Calculated properties

DFT-PBEsol predicts that the band of the antisymmetric Mo-O stretch of O bonded to Mo (one mode per cell) at the reacting site after the step Si-H* + MoO2Cl2 → Si-MoO2Cl* + HCl on fully H-covered Si(111) surface (one terminal H per first-layer Si) (A_cell = 1.2 nm²) (remark: not checked against measurements; the product may have lower forms; rough, from few k-points) has an infrared intensity per cell, sum of the two in-plane polarizations of 270 km/mol.

DFT-PBEsol gives the band of the rock of CH3 bonded to Si (mixed with the antisymmetric Si-C stretch of CH3 bonded to Si; the 2nd highest in wavenumber of 3 such; 2 modes per cell) at the reacting site after the step O-H* + SiMe3(NMe2) → O-SiMe3* + HNMe2 on hydroxylated m-HfO₂(001) (7.6 μ-OH per nm²) (A_cell = 1.1 nm²) (remark: not checked against measurements; the product may have lower forms) an IR band intensity per simulation cell (electric field along the surface normal) of 0.6 km/mol.

r2SCAN+rVV10 gives the band of the O-H stretch of OH bonded to Si (2 modes per cell) at the reacting site before the step Mo(CO)6 → Mo(CO)5* + CO on hydroxylated α-cristobalite SiO₂(101) (single silanols, 4.9 OH/nm²) (A_cell = 1.6 nm²) (remark: not checked against measurements) an IR band intensity per simulation cell (electric field along the surface normal) of 9.1 km/mol.

rev-vdW-DF2 predicts that the band of the symmetric N-H stretch of weakly hydrogen-bonded NH2 bonded to Si (2 modes per cell) at the reacting site before the step N-H* + SiH3(NiPr2) → N-SiH3* + HNiPr2 on β-phase Si₃N₄ (0001) surface with areal densities of 6.0 NH₂/nm² and 6.0 NH/nm² (A_cell = 1.5 nm²) (remark: not checked against measurements) has an IR band intensity per simulation cell (electric field along the surface normal) of 0.1 km/mol.